First-principles data

HfSeTe (space group P3m1), two-dimensional crystal, number of layers: 2; DFT-LDA; cleavage energy: 0.24 J/m2
InSbSeTe2 (space group R3m), two-dimensional crystal, number of layers: 1; PBE+D3(BJ); cleavage energy: 0.51 J/m2